DFT results

PtRh4 [I4/m] was studied in DFT (PBEsol), where its volume equals 13.8 Å³/atom. Within HSE06 hybrid DFT, the (11-20) facet of LaAlSi2 [P-3m1, no. 164] (6.2 Å film) is found to have a work function of 3.83 eV. Fr3HF2 [P-3m1, no. 164] was studied in r2SCAN meta-GGA, where its hole mass (harmonic mean over directions) equals 7.467 m_e. The (0 0 1) facet of B19 MoRh [Pmma, no. 51] (19.1 Å film) was studied in SevenNet-l3i5 (machine-learned potential), where its surface energy equals 1.91 J/m2. The (100) surface of Ti4NbGa3 [I4/mmm] (10.9 Å film) was studied in vdW-DF2 (remark: doubtful: it includes the strain energy of another functional's geometry), where its surface energy equals 1.39 J/m2. The (1 0 1) facet of Sc5Au4In [P4/mmm, no. 123] (13.2 Å film) was studied in r²SCAN+SOC, where its work function equals 3.69 eV. Within HISS, the (100) surface of TiPt3 [I4/mmm] (9.7 Å film) is found to have a density of states within about 0.2 eV of the Fermi level of 0.417 states/eV per atom. Rb2In2As2O [C2/m, no. 12] was studied in MACE-MPA-0+D3(BJ) (machine-learned potential), where its volume equals 26.6 Å³/atom. Tin at the silicon position (Sn_Si) in Ge3SiC4 [Pm, no. 6] (1 in 4) was studied in GFN1-xTB (tight binding) (remark: doubtful: it relaxed to a cell whose proportions differ from the given one's by over 8%), where its density of states within about 0.4 eV of the Fermi level equals 0.251 states/eV per atom. Within DFT (PBEsol), hydrogen at the oxygen position (H_O) (next to 1 Fe and 1 Hf) in PbFe2HfO6 [Amm2, no. 38] (16.7% H) (remark: not the ground state; doubtful: two programs disagree under PBEsol) is found to have a computed widest gap near the Fermi level of 0.383 eV. Within PBEsol+D3(BJ), a neutral Ba vacancy in BaCaGa2Si2 [P63/mmc] (36-atom cell, from the pure elements) (remark: doubtful: it includes the strain energy of another functional's geometry) is found to have a formation energy of 3.30 eV. Ge11Si5 [Cm, no. 8] was studied in HSE06 hybrid DFT, where its computed widest gap near the Fermi level equals 0.989 eV and its computed gap between filled and empty levels equals 0.989 eV. A film with its surfaces parallel to the (110) planes of Ba2ZnIn (about 14 Å thick, with Ca for the outermost Ba) was studied in HSE06 hybrid DFT, where its computed band gap equals 0.00 eV. Within r2SCAN meta-GGA, the (0 1 0) facet of MgCd4SeTe4 [Cm, no. 8] (4.5 Å film) is found to have a surface energy of 0.26 J/m2. Within r2SCAN meta-GGA, the (0001) facet of Fe3As [P6_3/mmc, no. 194] (8.4 Å film) is found to have a density of states within about 0.2 eV of the Fermi level of 0.705 states/eV per atom, a spin polarisation near the Fermi level of -34.34 % and a largest spin moment on one atom of 2.968 μB. Within DFT (PBEsol), a neutral Zn vacancy (site 2 of 2) in Zn3GeSb4 [I-42m] (32-atom cell, from the pure elements) is found to have a formation energy of 1.20 eV. Within MGGAC, the (10-10) facet of Nb2RuAl3 [P6_3/mmc, no. 194] (13.4 Å film) is found to have a density of states within about 0.2 eV of the Fermi level of 0.607 states/eV per atom. The (1 0 0) facet of MgY4In3 [I4/mmm, no. 139] (10.5 Å film) was studied in HSE06 hybrid DFT, where its work function equals 3.71 eV. Zn substituting for Li in Li2CaGe [Fm-3m] (1 in 32) was studied in r2SCAN meta-GGA, where its lattice constant a equals 6.593 Å, its mean distance from the doped site to its 8 nearest neighbours equals 2.856 Å and its change in volume per atom equals 0.123 %. A neutral Te vacancy (site 2 of 2) in a sheet of Mo5Se8Te2 (30-atom cell) was studied in r2SCAN meta-GGA, where its height between the outermost atoms equals 3.749 Å, its mean outward shift of the defect site's first shell of neighbours equals -0.015 Å and its largest shift of a host atom equals 0.168 Å. Within HSE06 hybrid DFT, a neutral Zr interstitial in Zr2Cu2GeSiP2 [P-4m2] (32-atom cell) is found to have a density of states within about 0.4 eV of the Fermi level of 0.220 states/eV per atom. Within r2SCAN meta-GGA, Cu2B2S2TeSe [C2, no. 5] is found to have a bulk modulus of 98 GPa. The (1 1 0) facet of Mn3Fe4Co2Ni [Pmmm, no. 47] (8.0 Å film) was studied in vdW-DF2 (remark: doubtful), where its work function equals 5.28 eV. Within r²SCAN+D3(BJ)-ATM, a neutral sulfur antisite on the selenium site (S_Se) (site 2 of 2) in La4IrSe2S [P2/m, no. 10] (32-atom cell, from the pure elements) is found to have a formation energy of -0.26 eV.